Simulation summary

Task: estimate the PET-MAD-S 1.6 (machine-learned potential) result for the tetragonal Fr2AsOF5 (100) surface in I4mm, #107 (6.4 Å thick film).
Answer: surface energy 0.2 J/m2

Q: What does MS-PBEl give for P_C (next to 4 Si) in trigonal GeSi5C2 in P3m1, #156 (1 of 8 replaced)?
A: The density of states within about 0.4 eV of the Fermi level is 0.167 states/eV per atom.

Task: estimate the mBEEF result for Va_Ir (q = 0) in cubic ScZrIrAg in F-43m, #216 (32-atom host supercell, chemical potentials taken from the elemental phases) (remark: doubtful: the cell isn't fully relaxed).
Answer: formation energy 2.9 eV

Task: estimate the TM result for Bi_Sn in rhombohedral Na3Sn2F6Cl in R-3c, #167 (1 of 4 replaced) (remark: doubtful: it includes the strain energy of another functional's geometry).
Answer: substitution energy 1.5 eV

Q: What does r2SCAN give for the hexagonal Mg5Cu (10-10) surface in P-62m, #189 (18.4 Å thick film)?
A: The surface energy is 0.9 J/m2.

Task: estimate the PBEsol result for the rhombohedral Ca4Ag2ZnGa (11-20) surface in R-3m, #166 (10.3 Å thick film).
Answer: surface energy 0.7 J/m2

Q: What does r2SCAN give for Ag_Cu (site 2 of 3) in orthorhombic TiCuAl in Amm2, #38 (1 of 12 replaced)?
A: The density of states within about 0.4 eV of the Fermi level is 0.514 states/eV per atom, the spin polarisation near the Fermi level is -2.60 %, the net spin moment of the cell is 15.93 μB and the largest spin moment on one atom is 1.208 μB.

Q: What does PBEsol give for a (0001)-cut slab of NbAu4 (approximately 12 Å thick, {111} in cubic notation, with mercury replacing the outermost gold)?
A: The calculated band gap is 0.0 eV.

Q: What does r2SCAN give for a (010)-cut slab of MnIr5 (thickness of about 11 Å, with substitution of the outermost Ir by Pt)?
A: The density of states within about 0.2 eV of the Fermi level is 0.770 states/eV per atom, the spin polarisation near the Fermi level is 20.37 % and the largest spin moment on one atom is 3.785 μB.

Task: estimate the PBEsol result for the orthorhombic Cs2PdS2 (110) surface in Cmc21, #36 (10.6 Å thick film).
Answer: ionization potential 2.3 eV

Task: estimate the HSE06 result for the (110) surface of Al2PAs in I-42d (9.8 Å film).
Answer: calculated smallest direct gap 1.929 eV

Q: What does vdW-DF3-opt1 give for I substituting for Te in Nb2Te in P4/nmm (1 in 8)?
A: The density of states within about 0.4 eV of the Fermi level is 0.718 states/eV per atom.

Q: What does LDA give for Mg substituting for In (site 2 of 2) in In4AlSb5 in F222 (1 in 12) (remark: doubtful: it includes the strain energy of another functional's geometry)?
A: The substitution energy is 0.1 eV.

Task: estimate the r2SCAN result for Ca2CuSb in I4/mmm.
Answer: shear modulus (Hill average) 27.72 GPa, Young's modulus (Hill average) 68.74 GPa, elastic constant C11 80.08 GPa, elastic constant C12 30.97 GPa, elastic constant C13 21.13 GPa and elastic constant C33 89.67 GPa

Task: estimate the SevenNet-l3i5 (machine-learned potential) result for Mg_Zn in hexagonal Hf4ZnN3 in P63/mmc, #194 (1 of 6 replaced).
Answer: substitution energy 0.5 eV

Q: What does LDA give for Rh_Sr in tetragonal strontium orthostannate (Sr2SnO4) in P42/ncm, #138 (1 of 8 replaced) (remark: doubtful: differences from other cells or methods may come from unequal k-meshes, smearings or other settings)?
A: The largest spin moment on one atom is 0.511 μB.